Computed values

Within vdW-DF-cx, tetragonal Cr4TaW4 (I4/mmm) is found to have a density of states N(E) averaged over approximately E_F ± 0.2 eV of 0.556 states/eV per atom.
monoclinic MoNbSe6W (Cm) (-3% biaxial strain in the (010) plane) was studied in rev-vdW-DF2, where its density of states N(E) averaged over approximately E_F ± 0.2 eV equals 0.413 states/eV per atom.
Within rMS-RPBEl, tetragonal Ag2HgPd4Zn (P4/mmm) is found to have a density of states N(E) averaged over approximately E_F ± 0.2 eV of 0.278 states/eV per atom.
orthorhombic Cu3Mo (Pmmn) was studied in DFT-LDA, where its density of states N(E) averaged over approximately E_F ± 0.2 eV equals 0.861 states/eV per atom.
TaCoNi2 (Amm2) (+3% biaxial strain in the (001) plane, other dimensions held) was studied in LDA (VWN), where its density of states N(E) averaged over approximately E_F ± 0.2 eV equals 0.460 states/eV per atom.
Within r²SCAN, monoclinic C3Ge3Si4 (Cm) (at 12 GPa) (remark: doubtful: the k-mesh, or the interpolation on it, may be too coarse) is found to have a density of states N(E) averaged over approximately E_F ± 0.2 eV of 0.118 states/eV per atom.
Within r²SCAN, orthorhombic InPt2Y2 (Immm) is found to have a density of states N(E) averaged over approximately E_F ± 0.2 eV of 0.520 states/eV per atom.
Within r2SCAN+rVV10, tetragonal Cd2Y3 (P4/mmm) (at 6 GPa) is found to have a density of states N(E) averaged over approximately E_F ± 0.2 eV of 1.029 states/eV per atom.
tetragonal PdY3Zn2 (P4/mmm) (+2.4% uniaxial strain along [001]) was studied in r2SCAN+rVV10, where its density of states N(E) averaged over approximately E_F ± 0.2 eV equals 0.652 states/eV per atom.
Within r²SCAN, orthorhombic AgCu2 (Cmcm) (+1.5% shear strain between [100] and [010]) is found to have a density of states N(E) averaged over approximately E_F ± 0.2 eV of 0.292 states/eV per atom, an energy difference ΔE with respect to the unstrained lattice of 0.583 meV/atom and a shear component of the stress tensor of 0.901 GPa.
cubic PPtRu (F-43m) (+1% biaxial strain in the (110) plane, other dimensions held) was studied in LAK, where its density of states N(E) averaged over approximately E_F ± 0.2 eV equals 0.332 states/eV per atom and its average Fermi velocity equals 8.818 10⁵ m/s.
orthorhombic AgAuHf2 (Pmma) was studied in r²SCAN, where its density of states N(E) averaged over approximately E_F ± 0.2 eV equals 0.476 states/eV per atom.
Y4Pt3Ga (Pmm2) was studied in GGA-PBEsol, where its density of states N(E) averaged over approximately E_F ± 0.2 eV equals 0.673 states/eV per atom.
tetragonal FeIr2Mo (P4/mmm) (+2.4% uniaxial strain along [001], other dimensions held) was studied in mTASK, where its density of states N(E) averaged over approximately E_F ± 0.2 eV equals 0.585 states/eV per atom and its average Fermi velocity equals 4.581 10⁵ m/s.
A sheet of TiSn2Se6 (+1% biaxial strain in its plane) was studied in GGA-PBEsol, where its density of states N(E) averaged over approximately E_F ± 0.2 eV equals 0.241 states/eV per atom, its energy difference ΔE with respect to the unstrained lattice equals 1.790 meV/atom and its mean in-plane 2D stress (positive = tensile) equals 0.723 N/m.
MnFe2Si (Fm-3m) (-1.5% biaxial strain in the (001) plane) was studied in DFT-LDA, where its density of states N(E) averaged over approximately E_F ± 0.2 eV equals 0.914 states/eV per atom, its average Fermi velocity equals 1.419 10⁵ m/s, its electron spin polarization in an energy window around E_F equals 93.67 %, its maximum local spin moment equals 2.272 μ_B, its energy difference ΔE with respect to the unstrained lattice equals 1.116 meV/atom and its mean biaxial stress (tension positive) equals -1.892 GPa.
Within r²SCAN, tetragonal As2BSc4 (I4/mmm) (on the lattice of Sc4BSb2) is found to have a density of states N(E) averaged over approximately E_F ± 0.2 eV of 0.702 states/eV per atom.
monoclinic CoIrMo (P21/m) was studied in DFT-LDA, where its density of states N(E) averaged over approximately E_F ± 0.2 eV equals 0.898 states/eV per atom.
GdAg2In (Fm-3m) was studied in vdW-DF-cx+U+SOC, where its density of states N(E) averaged over approximately E_F ± 0.2 eV equals 0.353 states/eV per atom, its maximum local spin moment equals 6.884 μ_B and its maximum absolute local orbital moment equals 0.001 μ_B.
Within r2SCAN+rVV10, trigonal Co2O6Sb (P-31m) is found to have a density of states N(E) averaged over approximately E_F ± 0.2 eV of 0.467 states/eV per atom, an electron spin polarization in an energy window around E_F of -95.58 % and a maximum local spin moment of 0.300 μ_B.
trigonal Au4Ba3Sr (P3m1) was studied in LAK, where its density of states N(E) averaged over approximately E_F ± 0.2 eV equals 0.557 states/eV per atom.
Within BEEF-vdW, cubic SiSe (silicon monoselenide) (F-43m) is found to have a density of states N(E) averaged over approximately E_F ± 0.2 eV of 0.371 states/eV per atom, an average Fermi velocity of 4.952 10⁵ m/s and a structural energy difference relative to the Cmc21 form of 735.9 meV/atom.
Within r²SCAN, Pt2Ni3Al5 (C2/m) (+1.5% biaxial strain in the (001) plane) is found to have a density of states N(E) averaged over approximately E_F ± 0.2 eV of 0.372 states/eV per atom, an energy difference ΔE with respect to the unstrained lattice of 5.742 meV/atom and a mean biaxial stress (tension positive) of 4.752 GPa.
Within DFT-LDA, rhombohedral Co3Sc4 (R-3m) is found to have a density of states N(E) averaged over approximately E_F ± 0.2 eV of 0.599 states/eV per atom.